interstitial N in a stack of monoclinic HfO₂(010) between TiN(001) electrodes with 7.5 extra O per nm², at interface 1, within the outer electrode plane, coverage 9.4×10¹³ cm⁻² by r2SCAN (remark: one site in one model; only its sign was checked against measurements) → electron Schottky barrier shift (positive if the effective work function rises) 0.07 eV